1. Zr2B (R-3m): r²SCAN electron phonon coupling lambda 0.53, three lowest branches share of lambda 53 %, superconducting temperature 1.6 K, superconducting temperature anisotropic 1.8 K, superconducting temperature by McMillan's formula 1.8 K, superconducting temperature by Allen and Dynes formula 1.8 K